gaseous BMe2(NEtMe) (name: (ethylmethylamino)dimethylborane) was studied in ωB97M-V without VV10//ωB97X-D3(BJ) (remark: not checked against measurements), where its isotropic static electronic polarizability equals 13.0 Å³.